In the lab, unstrained AlN (phase not stated) shows a refractive index of 2.2 (visible light). In the lab, unstrained AlN (zinc blende, F-43m) shows an electronic permittivity of 4.2. DFT-PBE predicts that zinc-blende AlN (+2% axial strain along [001] at fixed cross-section) has a lowest q = 0 optical phonon frequency ν_opt (minus sign if imaginary) of 615.7 cm-1, a mean clamped-ion dielectric constant of 4.661, a n_avg (long-wavelength limit, mean over directions) of 2.159 and a linear birefringence (e-ray index minus o-ray index) of -0.002.